Crystal	Symmetry	Method	Shear modulus of elasticity [GPa]	Elastic modulus [GPa]	measured
NdNiGa<sub>4</sub>	Cmcm	DFT (r2SCAN)	52	131	-
LiAu3Ga3	R-3	DFT (r2SCAN)	30	80	-
γ-MoC	P-6m2	DFT (r2SCAN)	254	618	-
Ti6O	P-31m	r2SCAN+rVV10	71	183	-
Ta$_{14}$Cu$_3$S$_{24}$	P1, triclinic	r2SCAN+rVV10	63	159	-
BaCdCl4	P4/nbm	r2SCAN+rVV10	8	23	-
Ti$_3$Hf	P6$_3$/mmc, hexagonal	DFT (r2SCAN)	53	138	-
wurtzite ZnO	-	r2SCAN+rVV10	40	111	shear modulus 46.8 GPa (zincite, 298 K, isotropic average), Young's modulus 123.5 GPa (bulk reference value, conventional grain size)